DFT results

According to PBE, the (10-10) surface of wurtzite GaN (P63mc) (11.2 Å film) has an ionization potential (IP) of 5.7 eV. In the lab, GaN (P63mc) shows an ionisation energy of 7.5 eV (p-type; sum of electron affinity and band gap).
At the PBE+D3(BJ) level, the Al_{Hg} defect in HgK2O2 (#139) (1 of 5 replaced) shows a total magnetization of the cell of 1 Bohr magnetons and a maximum site-projected spin moment of 0.402 Bohr magnetons.
According to r2SCAN, a neutral Hf vacancy in HfZr3CN3 (Pmmm) (32-atom cell) has a DOS within ~0.4 eV of EF of 0.226 states/eV per atom.
At the PBE level, Sn2KSiP3 (#26) shows a heat of formation of -0.2 eV atom⁻¹.